Computed values

TASK run on Ga vacancy near the Al2O3/As-terminated In0.5Ga0.5As(001) interface, 5.4 Å into the In0.5Ga0.5As from interface 1, the upper As-terminated (001) face of In0.5Ga0.5As against Al2O3, site bonded to 4 As (remark: one site in one model; shallow levels aren't counted; the defect moves or rebonds away from this site) finished: stable charge state q at EF = EV (In0.5Ga0.5As) = 1 e, stable charge state at the CBM of In0.5Ga0.5As = -3 e